Q: What does HSE give for La3CuZrS7 (P63)?
A: The me* is 0.68 mₑ.

Q: What does GGA-PBEsol give for rubidium iridium sulfide (Rb4IrS4) (C2/m) (remark: not the ground state)?
A: The wavenumber of the lowest-lying optical phonon at the Brillouin zone centre (negative if imaginary) is 45.17 1/cm.

Task: estimate the LDA result for CTe2 (P-3m1).
Answer: density of states within about 0.2 eV of the Fermi energy 0.623 states/eV per atom and Fermi velocity averaged over the Fermi surface 6.747 10⁵ m/s

Q: What does r²SCAN give for scheelite-type ReRbO4 (+3% biaxial strain in the (100) plane) (remark: without LO-TO splitting)?
A: The highest Γ-point phonon frequency is 997 1/cm.

Task: estimate the HSE06+D3(BJ) result for C10H12O8 (P-1) (at 3 GPa) (remark: doubtful).
Answer: mh* (harmonic average over directions) 3.909 mₑ

Task: estimate the SevenNet-0 (machine-learned potential) result for scandium nickel oxide (ScNiO3) (R-3c).
Answer: wavenumber of the lowest-lying optical phonon at the Brillouin zone centre (negative if imaginary) -244.2 1/cm

Q: What does GAM give for the Sc-Nb-Rh-In compound Sc3Nb3Rh4In6 (Amm2)?
A: The formation energy per atom is -0.3 eV per atom.

Task: estimate the HSE result for PdAu4 (Immm).
Answer: calculated electronic band gap 0.0 eV

Task: estimate the WC result for Pr2O2Se (P-3m1) (on the lattice of Pr2O2S).
Answer: calculated electronic band gap 0.0 eV

Task: estimate the AM05 result for Bi2AlS4I (C2/m) (-1% biaxial strain in the (001) plane).
Answer: calculated electronic band gap 1.2 eV

Q: What does GGA-PBEsol give for iron cobalt nickel boride (FeCoNi6B4) (Amm2) (at 4 GPa)?
A: The density of states within about 0.4 eV of the Fermi energy is 0.766 states/eV per atom, the spin polarisation in the vicinity of the Fermi level is -15.53 % and the largest atomic spin magnetic moment is 1.583 μ_B.

Q: What does TM give for TiZrSe2Te2 (P3m1) (at 1.5 GPa)?
A: The density of states within about 0.2 eV of the Fermi energy is 0.320 states/eV per atom.